We ran PBE+D3(BJ) on a sheet of GaScO3 (space group P3m1) (1 layer) and found that its mean distance to the nearest neighbour is 1.905 Å, its height between the outermost atoms is 4.545 Å and its lattice constant a is 3.186 Å.
When a sheet of 1T-HfSe2 (space group P-3m1) (1 layer) is calculated with PBE+D3(BJ), the calculated band gap is 0.52 eV. Experiment gives bulk HfSe2 (P-3m1) a band gap of 1.1 eV.
We ran SevenNet-0 (machine-learned potential) on Ag2InGaSe4 (space group I-4) and found that its formation energy is -0.45 eV per atom.
When a two-dimensional crystal of Ge5H4Sn5 (outermost H replaced by F) is calculated with PBE, the work function is 6.88 eV.